Computed values

1. low-density non-crystalline InGaZnO4 (mass density 5.53 g/cm³), nearest metal to an H on metal at an O vacancy holding two H (charge 0): r2SCAN meta-GGA (remark: such values missed their lab check, which had only other elements; a learned potential made the glass; some sites aren't minima in HSE06) mean absolute ¹¹⁵In NQCC (C_Q) for 6 sites occupied by In 388 MHz, ¹¹⁵In C_Q magnitude (min. of 6 In sites) 107 MHz, max abs(C_Q) for ¹¹⁵In over 6 sites where that atom is In 612 MHz, ¹¹⁵In C_Q magnitude std. dev. (1σ, 6 In sites) 207 MHz